Calculated properties

With r²SCAN, we obtain for Sc2Os [Fd-3m] a theoretical density of 8.08 g cm⁻³, an energy above the lowest-energy combination of other phases of 122 meV atom⁻¹, a cohesive energy of 5.71 eV atom⁻¹ and an electronic DOS g(E$_F$) of 0.61 per eV per atom.
Calculations on LiGeO$_2$F [C2/m] with r²SCAN+rVV10 yield a theoretical density of 4.38 g cm⁻³, an energy above the lowest-energy combination of other phases of 85 meV atom⁻¹ and a cohesive energy of 4.79 eV atom⁻¹.
Calculations on Sc$_2$Hf$_3$Sb$_3$ [Cmcm] with r²SCAN yield a theoretical density of 9.43 g cm⁻³, a cohesive energy of 4.99 eV atom⁻¹ and an electronic DOS g(E$_F$) of 0.68 per eV per atom.
Calculations on Y$_3$Bi$_2$Cu$_4$O$_6$ [P-3m1] with r²SCAN yield a theoretical density of 6.66 g cm⁻³, a cohesive energy of 5.30 eV atom⁻¹ and an electronic DOS g(E$_F$) of 0.102 per eV per atom.
With rev-vdW-DF2, we obtain for half-Heusler ZrNiGe [F-43m] a theoretical density of 7.34 g cm⁻³ and an energy above the lowest-energy combination of other phases of -59 meV atom⁻¹.
Calculations on Ti7Hg3C6 [P-3m1] with r²SCAN yield a theoretical density of 8.22 g cm⁻³, an energy above the lowest-energy combination of other phases of 19 meV atom⁻¹, a cohesive energy of 5.76 eV atom⁻¹ and an electronic DOS g(E$_F$) of 0.26 per eV per atom.
With r²SCAN, we obtain for Rb$_2$Ni$_9$In$_{11}$ [R-3m] a theoretical density of 7.02 g cm⁻³, an energy above the lowest-energy combination of other phases of 10 meV atom⁻¹, a cohesive energy of 3.38 eV atom⁻¹ and an electronic DOS g(E$_F$) of 0.47 per eV per atom.
With r²SCAN+rVV10, we obtain for LaAsS [Pnma] a theoretical density of 5.68 g cm⁻³ and a cohesive energy of 5.39 eV atom⁻¹.
Calculations on ScPd$_2$Al [I4/mmm] with r²SCAN yield a theoretical density of 7.41 g cm⁻³, an energy above the lowest-energy combination of other phases of 22 meV atom⁻¹, a cohesive energy of 4.90 eV atom⁻¹ and an electronic DOS g(E$_F$) of 0.34 per eV per atom.
Calculations on hexagonal GaH$_{3}$O$_{6}$W [No. 173] with r²SCAN+rVV10 yield a theoretical density of 5.02 g cm⁻³, an energy above the lowest-energy combination of other phases of 62 meV atom⁻¹ and a cohesive energy of 4.96 eV atom⁻¹.
Calculations on Cr$_2$Ge$_3$O$_{12}$ [P2$_1$/c] with r²SCAN+rVV10 yield a theoretical density of 5.16 g cm⁻³, an energy above the lowest-energy combination of other phases of 88 meV atom⁻¹ and a cohesive energy of 4.89 eV atom⁻¹.
Calculations on NbPt [P4/nmm] with r²SCAN yield a theoretical density of 14.62 g cm⁻³, a cohesive energy of 6.65 eV atom⁻¹ and an electronic DOS g(E$_F$) of 0.634 per eV per atom.